Computed values

r2SCAN+U gives NiPtGeO5 (P-1) an energy gain of the FM state over the most stable alternative spin configuration of -2.8 meV per magnetic atom.
r2SCAN+rVV10 predicts that Fe2NiPdAl4 (P4/mmm) has an energy gain of the FM state over the most stable alternative spin configuration of -114 meV per magnetic atom.
r2SCAN+U gives VO (P6_3/mmc, No. 194) an energy gain of the FM state over the most stable alternative spin configuration of -508 meV per magnetic atom.
DFT-r2SCAN predicts that FeMn3Ta2 (P6_3/mmc, No. 194) has an energy gain of the FM state over the most stable alternative spin configuration of -56 meV per magnetic atom.
r2SCAN+rVV10 predicts that CuAgSF6 (P1, No. 1) has an energy gain of the FM state over the most stable alternative spin configuration of -28 meV per magnetic atom.
DFT-r2SCAN predicts that Sc2CuO4 (P2_1/c, No. 14) has an energy gain of the FM state over the most stable alternative spin configuration of -3 meV per magnetic atom.
DFT-r2SCAN gives MoIr4Cr3O20 (P1, No. 1) an energy gain of the FM state over the most stable alternative spin configuration of -10 meV per magnetic atom.
r2SCAN+U predicts that In2NiCaO5 (Pbam, No. 55) has an energy gain of the FM state over the most stable alternative spin configuration of -3 meV per magnetic atom.